DFT results

crystal; space group; system; theory; remark; result
BiCu2LaO2Se2; P4mm; -; r2SCAN+D3(BJ); doubtful; "mean electronic relative permittivity 9.946; long-wavelength refractive index (mean over directions) 3.154"
TiAg2BeS4; I-42m; -3% uniaxial strain along [100], other dimensions held; HSE06; -; "calculated smallest direct gap 2.246 eV; energy relative to the unstrained cell 5.099 meV/atom; uniaxial stress, positive in tension -2.700 GPa"
NaInGa2S4; I4/m; -; HSE06; -; bulk modulus 31 GPa
AsSeCl; P2_1/m; -; r2SCAN+D3(BJ); -; "lattice constant a 6.162 Å; lattice constant b 3.723 Å; lattice constant c 6.438 Å; density 4.257 g/cm³; mean distance to the nearest neighbour 2.554 Å; mean distance from Se to its 3 nearest neighbours 2.556 Å"